r2SCAN meta-GGA predicts that γ-Y₂Si₂O₇ has a hole mass (at 33° from a) of 2.4 m_e, a hole mass (at 33° from the normal to the ab plane) of 3.3 m_e and a hole mass (along b) of 4.4 m_e.
r2SCAN meta-GGA predicts that Mg₃IrO₆ [R-3] has a hole mass (in the ab plane) of 2.6 m_e and a hole mass (along c) of 5.6 m_e.
r²SCAN+U predicts that Ba₂SrCr₂O₈ [P1] has a hole mass (at 16° from b) of 5.2 m_e, a hole mass (at 16° from the normal to the bc plane) of 12 m_e and a hole mass (at 11° from the normal to the ab plane) of 20 m_e.
r2SCAN meta-GGA predicts that MgCd₄O₅ [I-4] has a hole mass (in the ab plane) of 2.3 m_e and a hole mass (along c) of 2.3 m_e.
r²SCAN+rVV10 gives Ba2InSbTe5 [Cmc21] a hole mass (along a) of 0.31 m_e, a hole mass (along c) of 0.36 m_e and a hole mass (along b) of 5.4 m_e.
r2SCAN meta-GGA predicts that Ga₄B₆O₁₅ [R3] has a hole mass (in the ab plane) of 6.0 m_e and a hole mass (along c) of 2.1 m_e.
r²SCAN+U gives CaNi₃(CO₃)₄ [R32] a hole mass (in the ab plane) of 2.1 m_e and a hole mass (along c) of 5.7 m_e.
r2SCAN meta-GGA predicts that Sr₃SeF₃ [R-3] has a hole mass (in the ab plane) of 3.3 m_e and a hole mass (along c) of 6.2 m_e.
r2SCAN meta-GGA predicts that CuMoO₄-III [P-1] has a hole mass (at 23° from a) of 1.9 m_e, a hole mass (at 16° from the normal to the ab plane) of 4.7 m_e and a hole mass (at 23° from the normal to the ac plane) of 9.7 m_e.
r²SCAN+rVV10 predicts that C₁₂H₁₀Cl₃N₂Sb [P-1] has a hole mass (at 4° from a) of 3.4 m_e, a hole mass (at 16° from [01−1]) of 18 m_e and a hole mass (at 17° from [1−1−1]) of 35 m_e.
r²SCAN+rVV10 gives C₁₆H₆O₁₀Ti₂ [I4₁22] a hole mass (along c) of 47 m_e.
r²SCAN+rVV10 predicts that C4H8Cl3NO [Cc] has a hole mass (along b) of 4.7 m_e, a hole mass (at 22° from [10−1]) of 5.2 m_e and a hole mass (at 2° from [101]) of 8.6 m_e.
r²SCAN+U predicts that Fe₂(OH)₃Cl [C2/m] has a hole mass (along c) of 6.7 m_e.
r²SCAN+rVV10 predicts that Ca₂PbMgTe₄ [P2/m] has a hole mass (at 9° from [101]) of 0.52 m_e, a hole mass (along b) of 1.3 m_e and a hole mass (at 9° from [10−1]) of 5.6 m_e.
r2SCAN meta-GGA gives Sr₂HgOsO₆ [R3] a hole mass (in the ab plane) of 12 m_e and a hole mass (along c) of 16 m_e.
r2SCAN meta-GGA predicts that BaY(PO₄)₂ [C2/m] has a hole mass (along a) of 1.6 m_e and a hole mass (along b) of 1.7 m_e.